Calculated properties

r2SCAN+U gives Li3MnO2F2 [Cmmm] a largest sphere-integrated spin magnetic moment of 3.30 μ_B.
r2SCAN gives Sr8Mn2FeN8 [C2/m] a largest sphere-integrated spin magnetic moment of 2.50 μ_B.
r2SCAN+U predicts that RaNi3V2O8(OH)2 [R-3m] has a largest sphere-integrated spin magnetic moment of 1.67 μ_B.
r2SCAN+U gives NiTi2O5 [C2/c] a largest sphere-integrated spin magnetic moment of 1.69 μ_B and a ΔE (lowest non-altermagnetic order minus lowest altermagnetic order) of -0.8 meV per magnetic atom.